Simulation summary

Within transition-state theory on rev-vdW-DF2//r2SCAN+rVV10, the etch step (*O)SiCl3 + HCl(g) → *OH + SiCl4(g) (HCl breaking the last Si-O back bond; once the site has reacted with 1 HCl) on (0001) face of alpha-quartz SiO2 bearing 9.7 geminal silanols per square nanometer (1.44 nm² cell) (remark: r2SCAN+rVV10 missed its lab check on barriers; a higher saddle may lie on the way) is found to have a log10 reaction rate (s⁻¹ per free site, from gas, 1 Torr, 25 °C) of -27.2, a log10 reaction rate (s⁻¹ per free site, from gas, 1 Torr, 250 °C) of -14.7, a log10 reaction rate (s⁻¹ per free site, from gas, 1 Torr, 600 °C) of -7.9, a log10 of the forward rate constant (s⁻¹) at 25 °C, starting from the adsorbed reactant of -22.5, a log10 of the forward rate constant (s⁻¹) at 250 °C, starting from the adsorbed reactant of -7.9 and a log10 of the forward rate constant (s⁻¹) at 600 °C, starting from the adsorbed reactant of -0.2.
Within transition-state theory on RPBE//r2SCAN+rVV10, the etch step (*Ge)2(*GeH)Ge(OCH3) + H2O(g) → (*Ge)2Ge(OCH3)(OH) + *GeH2 (H2O breaking the Ge-Ge dimer bond) on (100) germanium with a 2×1 dimer reconstruction and every dimer atom singly H-terminated (1.28 nm² cell) (remark: r2SCAN+rVV10 missed its lab check on barriers) is found to have a log10 reaction rate (s⁻¹ per free site, from gas, 1 Torr, 25 °C) of -19.4, a log10 reaction rate (s⁻¹ per free site, from gas, 1 Torr, 250 °C) of -9.9 and a log10 reaction rate (s⁻¹ per free site, from gas, 1 Torr, 600 °C) of -4.6.